Calculated properties

formula	space group	system	functional	remark	volume [Å³/atom]
YScZr6Cu4	I4mm	-	GGA-PBEsol	doubtful: it relaxed to a cell whose proportions differ from the given one's by over 8%	19.2
COS	R3m, no. 160	at p = 1.5 GPa	r²SCAN+D3(BJ)	-	18.1
ZnRhTe	F-43m, no. 216	-1.2% (110) biaxial strain	PET-OMAD-S (machine-learned potential)	-	18.8
Fe2Cu3Ge	P63/mmc, no. 194	-	MS2	-	12.2
ordered GaP0.25As0.25Sb0.5	Amm2, no. 38	at p = 0.5 GPa	r²SCAN	-	24.8
ZrTi2V6	C2/m	at 15 GPa	r²SCAN	-	13.8
Cu2CdSiTe4	Ama2, no. 40	-	PBEsol+D3(BJ)	-	26.3
Zn2PbSe4	I-42m, no. 121	-	SevenNet-0 (machine-learned potential)	-	27.1